Calculated properties

Q: What does rev-vdW-DF2 give for a 3-layer InSe slab with the stacking sequence AbbA BccB CaaC (site letters run upward through the stack, cations lowercase and anions uppercase) (remark: not checked against measurements; sensitive to the choice of valence shells)?
A: The interlayer binding energy per van der Waals gap is 15.87 meV/Å².

Q: What does rev-vdW-DF2 give for a 5-layer WS$_{2}$ slab with the stacking sequence AbA-BcB-AbA-BaB-AbA (site letters run upward through the stack, cations lowercase and anions uppercase) (remark: not checked against measurements; this method probably binds layers somewhat too strongly)?
A: The interlayer binding energy per van der Waals gap is 22.71 meV/Å².

Q: What does rev-vdW-DF2 give for a 5-layer stack of H-MoTe2 in AbA BcB CaC BcB CaC stacking (site letters run upward through the stack, cations lowercase and anions uppercase) (remark: not checked against measurements; sensitive to the choice of valence shells)?
A: The interlayer binding energy per van der Waals gap is 22.83 meV/Å².

Q: What does rev-vdW-DF2 give for a stack of MoSe2, MoSe2 and WSe2 (bottom to top) in AbA CaC AbA stacking (sites lettered from the bottom, anions in capitals, strained to a common lattice) (remark: not checked against measurements; sensitive to the choice of valence shells)?
A: The interlayer binding energy per van der Waals gap is 22.51 meV/Å².

Q: What does r2SCAN+rVV10 give for a SnSSe (Se-Sn-S from the bottom) on HfSe$_{2}$ bilayer sliding from AbC AcB to AbC BaC stacking (sites labeled bottom to top, uppercase for anions and lowercase for cations, strained to the same lattice parameter) (remark: not checked against measurements)?
A: The layer–layer binding energy per unit area, AbC AcB stacked is 16.79 meV/Å², the activation energy for interlayer sliding from AbC AcB stacking is 20.04 meV per unit cell, the area-normalised sliding barrier from the AbC AcB stacking is 1.652 meV/Å², the activation energy for interlayer sliding from AbC BaC stacking is 8.35 meV per unit cell and the peak sliding shear stress from the AbC AcB stacking configuration is 352 MPa.

Task: estimate the rev-vdW-DF2 result for monolayer boron phosphide on a polar monolayer of α-In2Se3-type Ga2Se3 (2×2 on √3×√3 cells, rotated by 30°, the polar layer strained to fit, the polar layer's dipole away from boron phosphide, which lies on its sixfold side) (remark: not checked against measurements; sensitive to the choice of valence shells).
Answer: interlayer BE 16.52 meV/Å² and interlayer gap Δz between the interfacial atomic planes 3.580 Å

Task: estimate the optB86b-vdW result for an R-type BN bilayer whose stacking order changes from Ab Bc to Ab Ca as one layer slides over the other (site letters run upward through the stack, cations lowercase and anions uppercase) (remark: not checked against measurements; this method probably binds layers somewhat too strongly).
Answer: interlayer BE 24.11 meV/Å², barrier height along the sliding path 4.41 meV per unit cell and area-normalised energy barrier to interlayer sliding 0.808 meV/Å²

Q: What does rev-vdW-DF2 give for a 4-layer GaSe stack in AbbA BccB CaaC AccA stacking order (site letters run upward through the stack, cations lowercase and anions uppercase) (remark: not checked against measurements; sensitive to the choice of valence shells)?
A: The interlayer binding energy per van der Waals gap is 15.59 meV/Å².

Task: estimate the optB86b-vdW result for a parallel bilayer of CdCl2 sliding from AbC AbC to AbC BcA stacking (sites lettered from the bottom, anions in capitals) (remark: not checked against measurements; this method probably binds layers somewhat too strongly).
Answer: AbC AbC-stacked interlayer binding energy 15.55 meV/Å², interlayer sliding barrier out of the AbC AbC stacking 13.90 meV per unit cell, sliding energy barrier per unit area, starting from AbC AbC stacking 1.100 meV/Å² and sliding barrier starting from the AbC BcA stacking configuration 13.61 meV per unit cell

Task: estimate the DFT-LDA result for a parallel bilayer of MgCl2 on HfS2 sliding from AbC AbC to AbC BcA stacking (sites lettered from the bottom, anions in capitals, strained to a common lattice) (remark: not checked against measurements; the LDA lacks long-range dispersion).
Answer: AbC AbC-stacked interlayer binding energy 8.38 meV/Å²

Q: What does rev-vdW-DF2 give for a bilayer of H-MoSTe (S-Mo-Te from the bottom) on H-MoSTe (Te-Mo-S from the bottom) sliding from AbA BaB to AbA CbC stacking (site letters run upward through the stack, cations lowercase and anions uppercase) (remark: not checked against measurements; sensitive to the choice of valence shells)?
A: The interlayer binding energy (in AbA CbC stacking) is 23.10 meV/Å², the interlayer sliding barrier starting from AbA CbC stacking is 22.44 meV per unit cell, the sliding barrier per area (out of AbA CbC stacking) is 2.320 meV/Å², the sliding barrier E$_{b}$ from the AbA BaB state is 12.06 meV per unit cell and the peak interlayer shear stress (out of AbA CbC stacking) is 601 MPa.

Q: What does r2SCAN+rVV10 give for a bilayer of GaSe-type Ga2SeTe (Se-Ga-Ga-Te from the bottom) on ZrSe2 sliding from AbC AbbA to AbC BccB stacking (sites labeled bottom to top, uppercase for anions and lowercase for cations, strained to the same lattice parameter) (remark: not checked against measurements)?
A: The interlayer binding energy (in AbC AbbA stacking) is 16.15 meV/Å², the sliding barrier height leaving AbC AbbA stacking is 24.59 meV per unit cell, the area-normalized sliding barrier for sliding away from AbC AbbA stacking is 1.912 meV/Å² and the per-cell sliding energy barrier out of AbC BccB stacking is 7.89 meV per unit cell.

Task: estimate the rev-vdW-DF2 result for SnSSe over ZrS$_{2}$ (S, Sn and Se planes from the bottom up) under AbC AbC-to-AbC BcA sliding (sites labeled bottom to top, uppercase for anions and lowercase for cations, strained to the same lattice parameter) (remark: not checked against measurements; sensitive to the choice of valence shells).
Answer: AbC AbC-stacked interlayer binding energy 18.21 meV/Å², interlayer sliding barrier out of the AbC AbC stacking 26.83 meV per unit cell, sliding energy barrier per unit area, starting from AbC AbC stacking 2.256 meV/Å², sliding barrier starting from the AbC BcA stacking configuration 6.11 meV per unit cell and interlayer shear strength τ$_{s}$ out of AbC AbC stacking 438 MPa

Q: What does r2SCAN+rVV10 give for monolayer HfSe2 on a polar monolayer of α-In2Se3-type In2Te3 (2×2 on √3×√3 cells, rotated by 30°, the polar layer strained to fit, the polar layer's dipole towards HfSe2, which lies on its fourfold side) (remark: not checked against measurements; rough, as the gap is nearly or fully closed)?
A: The interlayer BE is 12.71 meV/Å², the interlayer gap Δz between the interfacial atomic planes is 3.540 Å, the electrostatic potential offset of the upper vacuum from the lower vacuum is 0.798 V and the areal density of electrons transferred from the polar layer to HfSe$_{2}$ is 4.72 ×10¹² cm⁻².

Task: estimate the DFT-LDA result for a bilayer of BiTeCl (Te-Bi-Cl from the bottom) on BiTeCl (Cl-Bi-Te from the bottom) sliding from AcB CaB to AcB AbC stacking (sites lettered from the bottom, anions in capitals) (remark: not checked against measurements; the LDA lacks long-range dispersion).
Answer: interlayer BE 13.08 meV/Å²